formula; symmetry; case; method; result
AgAl6; R-3m, no. 166; -; r2SCAN+SOC; N(E) within ~0.4 eV of E_F 0.311 states/eV per atom
Co4Pt4NiRh5; Pm, no. 6; -; PBEsol; "N(E) within ~0.4 eV of E_F 1.409 states/eV per atom; electron spin polarization in an energy window around E_F -17.27 %; maximum site-projected spin moment 1.868 Bohr magnetons; ΔE_mix vs. R3m Co2Pt2Ni3 and R3m Co2Pt2Rh3 6.108 meV atom⁻¹"
ScTe; P63/mmc, no. 194; Se_Te (site 2 of 2), 1/16 substitution; PBEsol+SOC; N(E) within ~0.4 eV of E_F 0.640 states/eV per atom
La2Pd4GaAs3; P-4m2, no. 115; neutral As_Pd (site 2 of 3), 30-atom supercell; PBEsol; N(E) within ~0.4 eV of E_F 0.425 states/eV per atom